Calculations on Pt₅S₃Se₆Te (P3m1) (+0.75% biaxial strain in the (0001) plane) with rev-vdW-DF2 yield a calculated band gap of 0.00 eV.